With PBEsol on HSE06 geometries, we obtain for a boron-site vacancy (VB) in h-boron nitride (at the measured lattice, charge -2, spin 1/2, about Cs symmetry, nucleus: N with 2 B at 1.39 to 1.40 Å, with the most spin, mean of 2 alike) a ¹⁴N isotropic hyperfine coupling constant of 85.4 MHz, an axial part b of the ¹⁴N hyperfine interaction (A∥ = a_iso + 2b) of 20.4 MHz and a net spin within the atom's Voronoi cell of 0.425 electrons.

With PBE0-D3(BJ)//ωB97X-D3(BJ), we obtain for dissociative electron ionisation of an isolated TaFCl4 molecule into TaFCl3⁺, atomic chlorine and 2 outgoing electrons (remark: not checked against measurements) a thermodynamic threshold (T = 0 K) of 11.05 eV.

Calculations on methoxo(methyl)bis(methylcyclopentadienyl)hafnium adsorbed on a full inhibitor layer of aniline (bound by aniline + OH* → C6H6N* + H2O; 4.2 per nm²), less one molecule per cell, on amorphous HfO2 with 6.7 OH per nm² (1.19 nm² cell) with ωB97M-V//r2SCAN+rVV10 (remark: not checked against measurements; one patch of a glass that a learned potential made) yield a molecular ΔE_ads (negative for binding) of -1.11 eV.

Calculations on an O atom (bonded to 1 In and 2 Ga; 3.32 Å from the defect) at interstitial H (charge +1; as a hydroxyl; nearest metals Ga at 2.3 Å, In at 2.8 Å, In at 2.9 Å, In at 3.2 Å and In at 3.3 Å) in amorphous InGaZnO4 of low density (5.53 g/cm³) with HSE06 on r2SCAN geometries (remark: such values missed their lab check; a learned potential made the glass) yield a ¹⁷O C_Q of 4.75 MHz.

With PBE0-D3(BJ) on r2SCAN+rVV10 geometries, we obtain for the reaction Si-Si + H2O → Si-OH + H-Si of one molecule with one Si-Si bond in amorphous SiC:H dielectric whose H atomic fraction is 42% (represented by Si40C44H60) (at a single typical bond 2.4 Å long, where the attacked atom has 1 Si–H, 1 Si–C and 2 Si–Si bonds and the leaving atom has 3 Si–C and 1 Si–Si, its back-bonds at 89°, 111° and 119° to the reacting bond) (remark: the glass is a bond-switching model) a calculated supercell bandgap at the Γ point prior to insertion of the molecule of 4.57 eV, a calculated Γ–Γ gap of the periodic cell at the reactant-complex geometry of 4.58 eV, a calculated electronic gap of the cell at k = 0 in the transition state (TS) of 3.23 eV and a calculated band gap Eg of the simulation cell (Γ point, product) of 4.55 eV.

Calculations on the reaction SiCl2(g) + H* → SiHCl2* (insertion in a surface bond) at a surface Si atom on H-covered Si(111) (1.15 nm² cell) with transition-state theory on HSE06-D3(BJ)//r2SCAN+rVV10 (remark: not checked against measurements) yield a log10(rate/s⁻¹) per free site from the gas at 1 Torr, 400 °C of 2.0, a log10(rate/s⁻¹) per free site from the gas at 1 Torr, 600 °C of 1.9, a log10(rate/s⁻¹) per free site from the gas at 1 Torr, 800 °C of 1.9, a log10(rate/s⁻¹) per free site from the gas at 1 Torr, 1000 °C of 1.9, a log₁₀ of the first-order rate constant for reaction from the adsorbed state, in s⁻¹, at 400 °C of 8.9 and a log₁₀ of the first-order rate constant for reaction from the adsorbed state, in s⁻¹, at 600 °C of 9.6.

With DFT-HSE06, we obtain for a copper dopant on a hafnium site (CuHf) in ordered Hf0.5Zr0.5O2 in Pc, No. 7 (polar orthorhombic phase, Hf and Zr in alternate (001) planes, charge -1, spin 1, about C1 symmetry, nucleus: O with 2 Zr at 2.07 to 2.17 Å and 1 Hf at 2.15 Å, 2.44 Å from the atom with the most spin) a smallest-magnitude principal value of the ¹⁷O hyperfine tensor of -2.06 MHz, a principal component of A(¹⁷O) with the second-largest magnitude of -2.69 MHz, a ¹⁷O principal hyperfine coupling constant (largest in magnitude) of -13.5 MHz and a core correction A1c to the ¹⁷O Fermi-contact hyperfine coupling of 3.01 MHz.

With r2SCAN+rVV10, we obtain for the reaction C=C + H2O → C(OH)-CH of one molecule with one C=C bond in hydrogenated amorphous carbon (a-C:H) with 36% H (modelled as C96H54) (at one 1.33 Å bond picked as typical, with the attacked C bonded to 3 C, and the double bond's other C to 3 C at angles of 108° and 125° to the bond) (remark: the glass is a bond-switching model; the highest of 2 saddles) a zero-point energy correction to the transition-state energy relative to the free gas and the empty glass of 0.05 eV.

With transition-state theory on rev-vdW-DF2//r2SCAN+rVV10, we obtain for the reaction Et2S2 → C2H5S* + C2H5S* (Et2S2 = diethyl disulfide) on clean (100) surface of TiN (10 Pa gas pressure, 1.16 nm² cell) (remark: this method missed its lab check on sticking probabilities; an upper limit; no saddle was found) a lg of the reactive collision probability at the surface at 250 °C of 0.0.

Calculations on a surface Ni atom (bonded to 6 Al and 4 Ni, and to Ga of the adsorbate; 0.2 Å below the adsorbate-free surface's top heavy atom) beside reacted GaCl3 (split into Cl2Ga (on Al and Ni) and Cl (on Al and Ni)) on bare NiAl (110) substrate (adsorbed at an areal density of 1.08/nm²) with RPBE ΔSCF on r2SCAN+rVV10 geometries (remark: its lab check passed, but had no case like this; other products may be lower) yield a Ni 2p3/2 binding energy (referenced to the Fermi level, calibrated to one measured line) of 853.10 eV and a Ni 2p3/2 relative binding energy (substrate line set to zero) of 0.23 eV.

Calculations on Ni adatom on a free-standing 1H-MoS2 monolayer with two neighbouring V_S2 column vacancies, top and bottom S missing in each with rev-vdW-DF2 on r2SCAN+rVV10 geometries (remark: not checked against measurements) yield an Eb for penetration through the sheet, from the landing site of 1.56 eV.

Calculations on the etch step (*O)SiF3 + HBr(g) → *OH + SiBrF3(g) (HBr breaking the last Si-O back bond; once the site has reacted with 2 HF) on α-cristobalite SiO2(101) with 4.9 single silanols per nm² (1.63 nm² cell) with HSE06-D3(BJ)//r2SCAN+rVV10 (remark: r2SCAN+rVV10 missed its lab check on barriers; a higher saddle may lie on the way; the saddle covers only a later part of the step; the saddle covers only part of the step) yield an activation energy of the reverse reaction starting from the adsorbed products of 0.91 eV.